Computed values

4H-SiC, doped with 10^17.7 cm⁻³ Al, grown at 1500 °C with anion share 1 / VASP (PBEsol) / log₁₀ of the valence-band hole concentration in cm⁻³: 17.24 / solid solubility as log10(atoms/cm³): 20.00 / supersaturation expressed as a chemical potential difference: -1.24 eV
annealed Ga-doped Ge (Ga content 10^20.35 cm⁻³, growth temperature 400 °C, hydrogen pressure during growth 10^−1 bar, annealing temperature 300 °C) / VASP (PBEsol with hybrid band edges) / log₁₀ of the valence-band hole concentration in cm⁻³: 20.35
ZnTe grown at 1000 °C (anion share 0.31) with P at a doping level of 10^19.45 cm⁻³ / HSE (33% exact exchange) defect energies in mass action / log₁₀ of the valence-band hole concentration in cm⁻³: 19.44 / log10 of the number of compensating elementary charges per cm³: 17.43